According to BEEF-vdW, monoclinic Ni<sub>4</sub>PdCo (space group C2/m) has a density of states within about 0.4 eV of the Fermi level of 1.333 states/eV per atom, a spin polarisation near the Fermi level of -71.07 % and a largest spin moment on one atom of 1.803 μB.
According to HISS, a monoclinic Al<sub>2</sub>Ga<sub>2</sub>InSb<sub>5</sub>(010) slab (space group Cm) (6.6 Å thin film) has an ionization potential of 5.31 eV.
At the HSE level, the Sr<sub>W</sub> defect in hexagonal Rh<sub>3</sub>W (space group P6<sub>3</sub>/mmc) (substitution level 1/6) shows a density of states within about 0.4 eV of the Fermi level of 0.536 states/eV per atom.
At the DFT-LDA level, AuAg2S2 (space group I4/mmm) shows a density of states within about 0.2 eV of the Fermi level of 0.208 states/eV per atom.
At the HISS level, the Cd<sub>Tl</sub> defect (3-fold site) in orthorhombic NbTl<sub>3</sub>O<sub>4</sub> (space group Imm2) (substitution level 1/12) shows a calculated widest gap near the Fermi level of 1.819 eV, a calculated gap between filled and empty levels of 1.472 eV, a net spin moment of the cell of 1 μB and a largest spin moment on one atom of 0.124 μB.
According to HSE, a slab model of the (001) surface of InAg<sub>2</sub> (t<sub>film</sub> ≈ 12 Å, surface ∥ parent {0001}_hex, Au replacing the outermost In) (remark: doubtful) has a density of states within about 0.2 eV of the Fermi level of 0.327 states/eV per atom.
At the BEEF-vdW level, the Ge<sub>Ga</sub> defect in trigonal Ga<sub>6</sub>Ti<sub>10</sub>C (space group P-31m) (substitution level 1/18) (remark: doubtful: it includes the strain energy of another functional's geometry) shows a substitution energy of -0.71 eV.
According to MACE-MPA-0 (machine-learned potential), HfFeIr2CoNiGa2 (space group I212121) has a shear modulus (Hill average) of 62.66 GPa, a Young's modulus (Hill average) of 170.1 GPa, a highest zone-centre vibration of the computed cell of 230.9 cm⁻¹, an energy of mixing from HfFeIr2Co2Ga2 and HfFeIr2Ni2Ga2 in the P-4m2 structure of 4.365 meV/atom, a Poisson's ratio (Hill average) of 0.357 and a longitudinal speed of sound in a polycrystal of 4.673 km/s.
At the v2-sregTM level, the (110) surface of IrIn2 (space group Fm-3m) (11.2 Å film) (remark: doubtful) shows a density of states within about 0.2 eV of the Fermi level of 0.460 states/eV per atom.
According to PET-OMat-S (machine-learned potential), the (110) surface of Fe2Pd3Au (space group P4/mmm) (3.9 Å film) has a surface energy of 1.57 J/m².
At the MGGAC level, the (100) surface of Au5Ag2Al (space group Pbam) (11.2 Å film) shows a work function of 4.59 eV.
At the r²SCAN level, the neutral V<sub>Ta</sub> defect in a sheet of MoTa<sub>2</sub>S<sub>5</sub>Se (36-atom supercell) (remark: doubtful) shows an electron affinity of 5.79 eV.
According to r²SCAN, the N<sub>O</sub> defect (site 4 of 5) in triclinic LiHFeAsO<sub>5</sub> (space group P-1) (substitution level 1/20) (remark: not the ground state) has a lattice constant a of 5.275 Å, a lattice constant b of 5.453 Å, a lattice constant c of 7.404 Å and a change in volume per atom of -0.587 %.
According to GGA-PBEsol, the neutral V<sub>Ti</sub> defect (site 2 of 2) in monoclinic Nb<sub>3</sub>TaTi<sub>4</sub>C<sub>8</sub> (space group C2/m) (relative to the pure elements, supercell of 48 atoms) has a defect formation energy of 6.91 eV.
According to MVS, a trigonal BaSbAs(11-20) slab (space group P3m1) (9.6 Å thin film) has a density of states within about 0.2 eV of the Fermi level of 0.404 states/eV per atom.
According to HSE06+D3, a sheet of GeGaSbSe (space group P3m1) (2 layers) has a mean distance to the nearest neighbour of 2.495 Å, a height between the outermost atoms of 12.94 Å and a mean spacing of the layers of 8.189 Å.